First-principles data

Task: estimate the DFT (PBEsol) result for hexagonal CaNi3Si2 in P6/mmm, no. 191 (ε_biax = +2% in the (10-10) plane).
Answer: computed band gap 0.00 eV

Task: estimate the MACE-MPA-0 (machine-learned potential) result for monoclinic Pd3IrTe6 in Cm, no. 8.
Answer: minimum optical phonon frequency ω_min at the Γ point (imaginary modes negative) 17.63 1/cm

Q: What does MACE-MPA-0 (machine-learned potential) give for tetragonal TiRuIr2 in P4/mmm, no. 123?
A: The formation energy per atom is -0.58 eV per atom.

Task: estimate the SevenNet-l3i5 (machine-learned potential) result for orthorhombic Mn4GaSn in Cmmm, no. 65 (remark: doubtful: it relaxed to a cell whose proportions differ from the given one's by over 8%).
Answer: formation energy per atom 0.05 eV per atom

Q: What does r2SCAN meta-GGA give for HfFeAl5 in P4/mmm (-2.4% biaxial strain in the (110) plane)?
A: The lattice strain perpendicular to the (110) planes is 1.823 %.

In the lab, Al0.5In0.5N (alloy, wurtzite, P63mc) shows an optical gap of 2.56 eV (film, sputtered on sapphire, degenerate n-type 10^20-10^21 cm-3, Burstein-Moss shifted).
Q: What does DFT (PBEsol) give for trigonal ordered Al0.5In0.5N in P3m1, no. 156?
A: The computed band gap is 0.93 eV.

Q: What does r2SCAN meta-GGA give for hexagonal Fe5Si in P-62m, no. 189?
A: The electronic density of states near the Fermi level (within about 0.2 eV) is 0.740 states/eV per atom, the spin polarization around the Fermi energy is -57.47 % and the highest spin moment of any atom is 2.660 μB.

Task: estimate the DFT (PBEsol) result for orthorhombic ordered La2GeS0.5Se0.5 in Cmmm, no. 65.
Answer: Debye temperature derived from elastic moduli 271.9 K

Task: estimate the PBEsol+D3 result for tetragonal Rb2SrF2I2 in I4/mmm, no. 139.
Answer: Debye temperature derived from elastic moduli 195.8 K

Task: estimate the r2SCAN+rVV10 result for monoclinic NbTaW4CN5 in Pm, no. 6.
Answer: electronic density of states near the Fermi level (within about 0.4 eV) 0.353 states/eV per atom

Q: What does r2SCAN meta-GGA give for BaPbTi2O6 in Amm2 (remark: doubtful)?
A: The CBM effective mass is 0.86 m₀.

As measured, unstrained SiC (α, P63mc) has a band gap of 3.03 eV.
Task: estimate the HSE06 hybrid DFT result for SiC in P-4m2 (+1% biaxial strain in the (001) plane, other dimensions held).
Answer: computed band gap 0.00 eV

Q: What does HSE06 hybrid DFT give for rhombohedral Tl4MnSnF12 in R-3m, no. 166 (at 2 GPa)?
A: The highest spin moment of any atom is 2.868 μB.

Task: estimate the LAK result for hexagonal Sc3RuIr2Al3 in P-62m, no. 189 (under uniaxial strain of -1.2% in the [0001] direction).
Answer: computed band gap 0.00 eV

Task: estimate the r2SCAN+D3(BJ) result for triclinic C42H24N16Te2 in P-1, no. 2.
Answer: average volume per atom 11.9 A^3/atom

Q: What does r2SCAN meta-GGA give for rhombohedral Pt3CuGe6 in R-3m, no. 166 (under uniaxial strain of +3% in the [0001] direction)?
A: The mean ε_trans is -0.987 %.

Q: What does DFT (PBEsol) give for Ga2B6N5P3 in P3m1 (remark: doubtful: the gap is so narrow that the bands may be inverted)?
A: The directionally averaged hole effective mass (harmonic mean) is 0.382 m₀.

Task: estimate the DFT (PBEsol) result for tetragonal sodium thioarsenate (Na3AsS4) in I-42m, no. 121.
Answer: formation energy per atom -0.70 eV per atom

Task: estimate the PBEsol+DMFT result for trigonal Fe2Pd in P-3m1, no. 164 (in the unit cell of Fe2Ni).
Answer: largest paramagnetic-state d-shell local moment at long times 2.389 μB and largest instantaneous d-electron local moment 2.648 μB

Task: estimate the DFT (PBEsol) result for trigonal Ca3Al3Si2TaO14 in P321, no. 150.
Answer: average volume per atom 11.8 A^3/atom

Task: estimate the HSE06+D3(BJ) result for monoclinic C8H7Cl4N2O2 in P2_1/m, no. 11 (at 3 GPa).
Answer: computed band gap 0.00 eV

Q: What does AM05 give for trigonal Y2Ag4In3 in P-3m1, no. 164?
A: The electronic density of states near the Fermi level (within about 0.2 eV) is 0.339 states/eV per atom.

Q: What does HSE06+D3(BJ) give for monoclinic C10H4Bi2S2 in P2_1/c, no. 14 (+2% biaxial strain in (001), no Poisson relaxation) (remark: doubtful)?
A: The computed band gap is 0.52 eV.

Task: estimate the MACE-MPA-0 (machine-learned potential) result for tetragonal ZrFeBC in P4/nmm, no. 129 (remark: not the ground state).
Answer: formation energy per atom -0.53 eV per atom

Task: estimate the GLLB-SC result for tetragonal NaNbWO6 in P-42_1m, no. 113 (ε_biax = +1% in the (001) plane) (remark: doubtful).
Answer: CBM effective mass 2.45 m₀

Q: What does DFT (PBEsol) give for orthorhombic KCNO in Pbcm, no. 57?
A: The static dielectric constant is 5.6.

Task: estimate the rev-vdW-DF2 result for trigonal Sc2Se in P-3m1, no. 164.
Answer: electronic density of states near the Fermi level (within about 0.2 eV) 0.981 states/eV per atom

Q: What does r2SCAN+D3(BJ) give for cubic ordered Cd0.75Hg0.25Te in Pm-3m, no. 221?
A: The average volume per atom is 27.7 A^3/atom.

Q: What does HSE06 hybrid DFT give for cubic MoPtAgAl in F-43m, no. 216?
A: The electronic density of states near the Fermi level (within about 0.2 eV) is 0.363 states/eV per atom, the spin polarization around the Fermi energy is 70.77 % and the highest spin moment of any atom is 1.534 μB.

Q: What does AM05 give for trigonal Pb3Au2Zn2P4 in P-3m1, no. 164 (remark: doubtful: it includes the strain energy of another functional's geometry)?
A: The formation energy per atom is -0.07 eV per atom.

Q: What does r2SCAN+rVV10 give for MoO3-II in P21/m?
A: The shortest Mo–neighbor distance in the first coordination shell is 1.674 Å and the maximum distance from Mo to its first-shell neighbors is 1.942 Å.

Task: estimate the TM result for MgCo2BiO6 in R3 (at 12 GPa).
Answer: computed band gap 0.00 eV